harmonic transition-state theory on r2SCAN+rVV10//rev-vdW-DF2 run on dissociation of adsorbed Rh(cyclo[C(CH₂)CHCHCHCH]) into Rh* and cyclo[C(CH₂)CHCHCHCH]* on Rh(100) (remark: the same calculation in rev-vdW-DF2 missed its lab check on barriers; an adsorbate's ring lies on the surface, and has nearly left its metal) finished: log₁₀ of the forward rate constant k_f (s⁻¹) at 200 °C = 5.6, log₁₀ of the forward rate constant k_f (s⁻¹) at 300 °C = 6.8, log₁₀ of the forward rate constant k_f (s⁻¹) at 400 °C = 7.6
harmonic transition-state theory on RPBE//rev-vdW-DF2 run on the reaction Co(acac)2* → Co(CH3C(O)CHC(CH2)O)(acac)* + H* on Si-terminated CoSi2(111) precovered with 6.1 Co per nm², 1.49 nm² cell, acac: acetylacetonate (remark: may be too fast, as any rise to the separated fragments isn't counted) finished: log₁₀ of the forward rate constant k_f (s⁻¹) at 200 °C = 4.4, log₁₀ of the forward rate constant k_f (s⁻¹) at 300 °C = 5.7, log₁₀ of the forward rate constant k_f (s⁻¹) at 400 °C = 6.6, log10 of the reactive sticking coefficient at 300 °C = -12.1
harmonic transition-state theory on r2SCAN+rVV10//rev-vdW-DF2 run on the reaction SiHF3* → SiHF2* + F* on Si-terminated ZrSi2(021) (axes c < a < b) (remark: the same calculation in rev-vdW-DF2 missed its lab check on barriers; DFT didn't follow the whole path) finished: log₁₀ of the forward rate constant k_f (s⁻¹) at 200 °C = 6.8, log₁₀ of the forward rate constant k_f (s⁻¹) at 300 °C = 7.5, log₁₀ of the forward rate constant k_f (s⁻¹) at 400 °C = 8.0, log10 of the site-normalized backward rate constant in s⁻¹ at unit coverages, 300 °C = 1.4, log10 of the reactive sticking coefficient at 300 °C = -5.7
harmonic transition-state theory on rev-vdW-DF2 run on reaction Mo(CH2CHCH2)Cp(CO)2* + O* → Mo(cyclo[CCHCHCHCH])(CH2CHCH2)(CO)2* + OH* on Mo(321) precovered with 10.8 O per nm², 1.67 nm² cell (remark: this method missed its lab check on clean surfaces' barriers; an adsorbed state may be short-lived; it may split as it lands; may be too fast, as any rise to the separated fragments isn't counted) finished: base-10 logarithm of the per-site forward rate constant in s⁻¹ at 200 °C and unit coverages = -6.1, base-10 logarithm of the per-site forward rate constant in s⁻¹ at 300 °C and unit coverages = -2.8, base-10 logarithm of the per-site forward rate constant in s⁻¹ at 400 °C and unit coverages = -0.5
harmonic transition-state theory on optB88-vdW//rev-vdW-DF2 run on the reaction CH3CH(CH3)OH* → CH3CH(CH3)O* + H* on Si/Ti-terminated Ti5Si3(0001) (remark: the same calculation in rev-vdW-DF2 missed its lab check on barriers; the program warned about an electronic state; the saddle is mainly another motion than the bond's breaking) finished: log₁₀ of the forward rate constant k_f (s⁻¹) at 200 °C = 11.4, log₁₀ of the forward rate constant k_f (s⁻¹) at 300 °C = 11.4, log₁₀ of the forward rate constant k_f (s⁻¹) at 400 °C = 11.5, log10 of the site-normalized backward rate constant in s⁻¹ at unit coverages, 300 °C = -14.7, log10 of the reactive sticking coefficient at 300 °C = 0.0
harmonic transition-state theory on r2SCAN+rVV10//rev-vdW-DF2 run on reaction Al(N(CH3)2)2* → Al(N(CH3)2)* + N(CH3)2* on Al-terminated D023-ZrAl3(110) (remark: the same calculation in rev-vdW-DF2 missed its lab check on barriers) finished: log₁₀ of the forward rate constant k_f (s⁻¹) at 200 °C = 3.3, log₁₀ of the forward rate constant k_f (s⁻¹) at 300 °C = 5.1, log₁₀ of the forward rate constant k_f (s⁻¹) at 400 °C = 6.4, log10 of the site-normalized backward rate constant in s⁻¹ at unit coverages, 300 °C = 5.2
harmonic transition-state theory on rev-vdW-DF2 run on CH₃CH₂CH₂CH₃* → CH₃CH₂CH₂CH₂* + H* on Al/Ru-terminated RuAl(110) (remark: this method missed its lab check on barriers) finished: log₁₀ of the forward rate constant k_f (s⁻¹) at 200 °C = 6.6, log₁₀ of the forward rate constant k_f (s⁻¹) at 300 °C = 7.5, log₁₀ of the forward rate constant k_f (s⁻¹) at 400 °C = 8.2, log10 of the site-normalized backward rate constant in s⁻¹ at unit coverages, 300 °C = 6.3, log10 of the reactive sticking coefficient at 300 °C = -2.6
harmonic transition-state theory on optB88-vdW//rev-vdW-DF2 run on loss of one O atom from adsorbed HCO to the surface, forming CH* and O*, on Al-terminated Ni₂Al₃(101̄1) (remark: the same calculation in rev-vdW-DF2 missed its lab check on barriers) finished: log₁₀ of the forward rate constant k_f (s⁻¹) at 200 °C = 7.0, log₁₀ of the forward rate constant k_f (s⁻¹) at 300 °C = 8.1, log₁₀ of the forward rate constant k_f (s⁻¹) at 400 °C = 8.9, log10 of the site-normalized backward rate constant in s⁻¹ at unit coverages, 300 °C = -10.3
harmonic transition-state theory on RPBE//rev-vdW-DF2 run on surface reaction CHCCHCHC* → CCHCHCC* + H* over η2-CuAl(001) (Al/Cu termination, b < c < a setting) finished: log₁₀ of the forward rate constant k_f (s⁻¹) at 200 °C = 1.6, log₁₀ of the forward rate constant k_f (s⁻¹) at 300 °C = 3.7, log₁₀ of the forward rate constant k_f (s⁻¹) at 400 °C = 5.2, log10 of the site-normalized backward rate constant in s⁻¹ at unit coverages, 300 °C = 5.3
harmonic transition-state theory on rev-vdW-DF2 run on reaction of adsorbed Hf(NH₂)Br₃ to give adsorbed Hf(HBr)(NH)Br₂ on a slab of HfN(100) terminated by Hf/N (remark: this method missed its lab check on barriers) finished: log₁₀ of the forward rate constant k_f (s⁻¹) at 200 °C = -16.6, log₁₀ of the forward rate constant k_f (s⁻¹) at 300 °C = -11.1, log₁₀ of the forward rate constant k_f (s⁻¹) at 400 °C = -7.2, log10 k_r (s⁻¹) for the reverse reaction at 300 °C = 10.8
harmonic transition-state theory on optB88-vdW//rev-vdW-DF2 run on CHCCCHCCHO(ads) → CHCCCHCCO(ads) + H(ads) on the Ir(100) surface (remark: the same calculation in rev-vdW-DF2 missed its lab check on barriers) finished: log₁₀ of the forward rate constant k_f (s⁻¹) at 200 °C = 7.9, log₁₀ of the forward rate constant k_f (s⁻¹) at 300 °C = 9.0, log₁₀ of the forward rate constant k_f (s⁻¹) at 400 °C = 9.7, log10 of the site-normalized backward rate constant in s⁻¹ at unit coverages, 300 °C = 6.4
harmonic transition-state theory on optB88-vdW//rev-vdW-DF2 run on Ru(dmbd)(CO)₃* → Ru(CO)₃* + dmbd* step on a ruthenium(101̄5) surface precovered with 5.9 NH per nm², 1.69 nm² cell, dmbd: 2,3-dimethylbutadiene (remark: the same calculation in rev-vdW-DF2 missed its lab check on clean surfaces' barriers; the layer rearranges into a higher form than its reference, and a lower one may exist; an adsorbed state may be short-lived; the search may have missed a lower arrangement of the layer; may be too fast, as any rise to the separated fragments isn't counted) finished: log₁₀ of the forward rate constant k_f (s⁻¹) at 200 °C = 6.2, log₁₀ of the forward rate constant k_f (s⁻¹) at 300 °C = 7.5, log₁₀ of the forward rate constant k_f (s⁻¹) at 400 °C = 8.4